Task: estimate the PET-OMAD-S (machine-learned potential) result for CuAl3Sb2Te2 [P-4m2].
Answer: formation energy -0.20 eV per atom

Q: What does GGA-PBEsol give for YLu3S8 [P1]?
A: The formation energy is -1.75 eV per atom.

Task: estimate the WC result for PbMgSSe [C2/m] (remark: doubtful: it includes the strain energy of another functional's geometry).
Answer: formation energy -0.83 eV per atom

Task: estimate the HSE result for Ga4AlN4As [Imm2] (remark: doubtful: it includes the strain energy of another functional's geometry).
Answer: formation energy -0.49 eV per atom

Q: What does PET-OMAD-S (machine-learned potential) give for Ti2VAl2 [Amm2]?
A: The formation energy is -0.22 eV per atom.

Task: estimate the r2SCAN-L result for ReAlSn [P4/nmm].
Answer: formation energy 0.03 eV per atom

Q: What does DFT-LDA give for Cd4Al2PNO4 [Cm] (remark: doubtful: it includes the strain energy of another functional's geometry)?
A: The formation energy is -1.34 eV per atom.

Task: estimate the AM05 result for Pd3AgCu2 [P-3m1] (remark: doubtful: it includes the strain energy of another functional's geometry).
Answer: formation energy -0.06 eV per atom

Task: estimate the HSE result for CsSnTeS2 [P1].
Answer: formation energy -0.67 eV per atom

Task: estimate the GGA-PBEsol result for Ba2MgCdGa6 [C222].
Answer: formation energy -0.42 eV per atom

Task: estimate the GGA-PBEsol result for TaV3CN [Cm] (remark: doubtful: the cells may differ in a second way, such as a distortion that only some of them made, so their differences needn't come from the stated change).
Answer: formation energy -0.78 eV per atom

Q: What does SevenNet-l3i5 (machine-learned potential) give for LaPdAuZn [R3m]?
A: The formation energy is -0.73 eV per atom.

Task: estimate the r²SCAN result for Mg3ZnSe4 [R-3m].
Answer: formation energy -1.22 eV per atom

Q: What does optB86b-vdW give for AgZn2AlSe2S2 [Fmm2]?
A: The formation energy is -0.75 eV per atom.

Task: estimate the PET-OMat-S (machine-learned potential) result for Sc2AsTe [P63/mmc].
Answer: formation energy -1.35 eV per atom

Q: What does PBEsol+D3(BJ) give for AgSn [Pmma] (remark: doubtful: it includes the strain energy of another functional's geometry)?
A: The formation energy is 0.03 eV per atom.

Q: What does DFT-LDA give for In3AlN3Sb [Pmm2]?
A: The formation energy is -0.15 eV per atom.

Q: What does optB88-vdW give for La2RuCuC [P4/mmm] (remark: doubtful: it includes the strain energy of another functional's geometry)?
A: The formation energy is -0.27 eV per atom.

Q: What does RPA@r2SCAN give for SbInSe2 [Cm]?
A: The formation energy is -0.28 eV per atom.

Task: estimate the GGA-PBEsol result for barium triselenide (BaSe3) [Cmcm].
Answer: formation energy -1.00 eV per atom

Q: What does r²SCAN give for magnesium boronitride (Mg3BN3) [P4/mmm]?
A: The formation energy is -0.99 eV per atom.

Q: What does r2SCAN+rVV10 give for NbCu2Zn3 [P4/mmm]?
A: The formation energy is -0.12 eV per atom.

Task: estimate the HSE result for CsNaTe [P-6m2].
Answer: formation energy -1.07 eV per atom

Q: What does MACE-MPA-0 (machine-learned potential) give for Ta2Nb3C2N3 [P-6m2]?
A: The formation energy is -0.73 eV per atom.

Task: estimate the HSE result for Li6NBr3 [P-3m1].
Answer: formation energy -1.19 eV per atom

Task: estimate the WC result for double perovskite Ba2ScTaO6 (remark: doubtful: it includes the strain energy of another functional's geometry).
Answer: formation energy -3.28 eV per atom

Q: What does r²SCAN give for MgHgTe2 [Cm]?
A: The formation energy is -0.62 eV per atom.

Q: What does PET-OMat-S (machine-learned potential) give for Au3TlTiS4 [P-43m]?
A: The formation energy is -0.44 eV per atom.

Q: What does SCAN give for Ta6As5P [P-62m]?
A: The formation energy is -0.61 eV per atom.

Task: estimate the r2SCAN+rVV10 result for beryllium telluride (BeTe) [P4_2/mnm].
Answer: formation energy -0.38 eV per atom

Q: What does HSE give for La2RhC [Immm] (remark: doubtful: it includes the strain energy of another functional's geometry)?
A: The formation energy is -0.42 eV per atom.

Task: estimate the RPA@r2SCAN result for Hf2AlN3 [Immm].
Answer: formation energy -1.48 eV per atom